First-principles data

1. MnSc$_{2}$O (R3m): r²SCAN lowest q = 0 optical phonon frequency ν$_{opt}$ (minus sign if imaginary) 122.8 cm^-1